First-principles data

## stishovite (SiO2) [P42/mnm], (100) surface, 18.9 Å film
LDA results
remark: doubtful: it includes the strain energy of another functional's geometry
surface energy γ: 1.7 J m-2
observed: SiO2 (amorphous): mean surface energy 0.27 J/m² (surface enthalpy)